DFT results

GGA-PBEsol run on B4 Nb3 [Immm, orthorhombic], -0.8% (100) biaxial strain finished: frequency of the lowest Γ-point optical mode (negative values denote imaginary frequencies) = 201.2 cm^-1